First-principles data

According to r2SCAN+rVV10, the TmSb15Br48 (111) surface [No. 8] has a specific surface energy of 0.17 J/m^2.

According to r2SCAN meta-GGA, the Ta2Nb5W5 (311) surface [No. 12] has a specific surface energy of 2.78 J/m^2.

At the r2SCAN meta-GGA level, the Ti5Si4 (031) surface [No. 62] shows a specific surface energy of 2.07 J/m^2.

According to r2SCAN meta-GGA, the Sn7SbO16 (100) surface [No. 71] has a specific surface energy of 0.99 J/m^2.